Calculated properties

* gamma-bismuth triborate (space group No. 14): r2SCAN average Bi Bader charge 2.07 e, average B Bader charge 2.44 e, average O Bader charge -1.57 e
* Ca2Pt6GaB (space group No. 166): r2SCAN average Ca Bader charge 1.45 e, average Pt Bader charge -0.65 e, average Ga Bader charge 0.60 e, average B Bader charge 0.37 e
* Fr2NaMoBr6 (space group No. 225): r²SCAN+U+rVV10 average Fr Bader charge 0.86 e, average Na Bader charge 0.88 e, average Mo Bader charge 1.57 e, average Br Bader charge -0.70 e
* Cu2NiGe (space group I4/mmm): r2SCAN average Cu Bader charge 0.04 e, average Ni Bader charge -0.12 e, average Ge Bader charge 0.04 e
* SrPdSn (space group No. 62): r2SCAN average Sr Bader charge 1.34 e, average Pd Bader charge -1.09 e, average Sn Bader charge -0.26 e
* LaPdGeSi2 (space group I4mm): r2SCAN average La Bader charge 1.57 e, average Pd Bader charge -1.11 e, average Ge Bader charge -0.53 e, average Si Bader charge 0.04 e
* Sr2Mg3Zn2 (space group No. 12): r2SCAN average Sr Bader charge 1.24 e, average Mg Bader charge 0.80 e, average Zn Bader charge -2.44 e
* Rb2CoV2O7 (space group No. 113): r²SCAN+U average Rb Bader charge 0.89 e, average Co Bader charge 1.43 e, average V Bader charge 2.26 e, average O Bader charge -1.10 e